First-principles data

1. Ba2IrO5 (Pnma): r2SCAN % change in a per 1% change in cell volume 0.44, relative change in lattice constant b (%) for a volume expansion of 1% 0.24, percentage change in lattice constant c for a volume change of 1% 0.32
2. cinnabar-type mercury selenide (P3221, trigonal): r²SCAN+rVV10 % change in a per 1% change in cell volume 0.42, percentage change in lattice constant c for a volume change of 1% 0.17
3. InBiS3 (Pnma, orthorhombic): r²SCAN+rVV10 % change in a per 1% change in cell volume 0.43, relative change in lattice constant b (%) for a volume expansion of 1% 0.23, percentage change in lattice constant c for a volume change of 1% 0.34
4. Ca4GeSi (R-3m): r2SCAN % change in a per 1% change in cell volume 0.33, percentage change in lattice constant c for a volume change of 1% 0.33
5. β′-RuNb: r2SCAN % change in a per 1% change in cell volume 0.33, percentage change in lattice constant c for a volume change of 1% 0.34
6. Sr2Nb2O7 (strontium pyroniobate) (Cmcm, orthorhombic): r2SCAN % change in a per 1% change in cell volume 0.16, relative change in lattice constant b (%) for a volume expansion of 1% 0.54, percentage change in lattice constant c for a volume change of 1% 0.30
7. CuY2B4O10 (P21/c, monoclinic): r2SCAN % change in a per 1% change in cell volume 0.38, relative change in lattice constant b (%) for a volume expansion of 1% 0.38, percentage change in lattice constant c for a volume change of 1% 0.24
8. Mg2SiSe4 (Pnma): r2SCAN % change in a per 1% change in cell volume 0.38, relative change in lattice constant b (%) for a volume expansion of 1% 0.40, percentage change in lattice constant c for a volume change of 1% 0.22
9. V2C (divanadium carbide) (P-3m1, trigonal): r2SCAN % change in a per 1% change in cell volume 0.33, percentage change in lattice constant c for a volume change of 1% 0.35
10. NiAs-type TiSe (P63/mmc): r2SCAN % change in a per 1% change in cell volume 0.47, percentage change in lattice constant c for a volume change of 1% 0.07
11. GaPdSc (Pnma, orthorhombic): r2SCAN % change in a per 1% change in cell volume 0.64, relative change in lattice constant b (%) for a volume expansion of 1% 0.20, percentage change in lattice constant c for a volume change of 1% 0.16
12. Al13Ba7 (P-3m1, trigonal): r2SCAN (remark: In frozen waves, with the same functional and other k-points, the mode nearest to the one at 6i cm⁻¹ lies at 21i, so that frequency is doubtful) % change in a per 1% change in cell volume 0.32, percentage change in lattice constant c for a volume change of 1% 0.36
13. Sn4Pt (Ccce, orthorhombic): r2SCAN % change in a per 1% change in cell volume 0.29, relative change in lattice constant b (%) for a volume expansion of 1% 0.39, percentage change in lattice constant c for a volume change of 1% 0.32
14. GaMnB (Cmmm, orthorhombic): r2SCAN % change in a per 1% change in cell volume 0.25, relative change in lattice constant b (%) for a volume expansion of 1% 0.33, percentage change in lattice constant c for a volume change of 1% 0.42
15. CaAl2O(BO3)2 (R-3c): r2SCAN % change in a per 1% change in cell volume 0.28, percentage change in lattice constant c for a volume change of 1% 0.43
16. InNi2La2 (P4/mbm, tetragonal): r2SCAN % change in a per 1% change in cell volume 0.35, percentage change in lattice constant c for a volume change of 1% 0.31
17. AlScN2 (Pmc21, orthorhombic): r2SCAN % change in a per 1% change in cell volume 0.11, relative change in lattice constant b (%) for a volume expansion of 1% -0.06, percentage change in lattice constant c for a volume change of 1% 0.94
18. Dy2O2Te (I4/mmm): r2SCAN % change in a per 1% change in cell volume 0.27, percentage change in lattice constant c for a volume change of 1% 0.46
19. hcp Y (P63/mmc): r2SCAN % change in a per 1% change in cell volume 0.31, percentage change in lattice constant c for a volume change of 1% 0.38
20. B13C2 (R-3m): r2SCAN % change in a per 1% change in cell volume 0.31, percentage change in lattice constant c for a volume change of 1% 0.39
21. BiCuSr (P63/mmc, hexagonal): r²SCAN+rVV10 % change in a per 1% change in cell volume 0.21, percentage change in lattice constant c for a volume change of 1% 0.57
22. Ca9O2F14 (P-3): r2SCAN % change in a per 1% change in cell volume 0.32, percentage change in lattice constant c for a volume change of 1% 0.36
23. Os2YSi2 (I4/mmm, tetragonal): r2SCAN % change in a per 1% change in cell volume 0.31, percentage change in lattice constant c for a volume change of 1% 0.37
24. Cu2Sb-type FeMnAs: r2SCAN % change in a per 1% change in cell volume 0.37, percentage change in lattice constant c for a volume change of 1% 0.25
25. ZnPt5As (P4/mmm, tetragonal): r2SCAN % change in a per 1% change in cell volume 0.29, percentage change in lattice constant c for a volume change of 1% 0.42
26. Ti3GeO8 (C222): r2SCAN % change in a per 1% change in cell volume 0.23, relative change in lattice constant b (%) for a volume expansion of 1% 0.55, percentage change in lattice constant c for a volume change of 1% 0.23
27. CaLu2O4 (Pnma): r2SCAN % change in a per 1% change in cell volume 0.52, relative change in lattice constant b (%) for a volume expansion of 1% 0.18, percentage change in lattice constant c for a volume change of 1% 0.31
28. C49 titanium disilicide: r2SCAN % change in a per 1% change in cell volume 0.26, relative change in lattice constant b (%) for a volume expansion of 1% 0.53, percentage change in lattice constant c for a volume change of 1% 0.21
29. Rh3Te4 (C2/m, monoclinic): r2SCAN % change in a per 1% change in cell volume 0.51, relative change in lattice constant b (%) for a volume expansion of 1% 0.16, percentage change in lattice constant c for a volume change of 1% 0.33
30. BaMn2As2 (I4/mmm): r2SCAN % change in a per 1% change in cell volume 0.31, percentage change in lattice constant c for a volume change of 1% 0.38
31. o-hafnium oxide (Pca21, orthorhombic): r2SCAN % change in a per 1% change in cell volume 0.36, relative change in lattice constant b (%) for a volume expansion of 1% 0.29, percentage change in lattice constant c for a volume change of 1% 0.35
32. Ru7TiO16 (Immm, orthorhombic): r2SCAN % change in a per 1% change in cell volume 0.42, relative change in lattice constant b (%) for a volume expansion of 1% 0.40, percentage change in lattice constant c for a volume change of 1% 0.19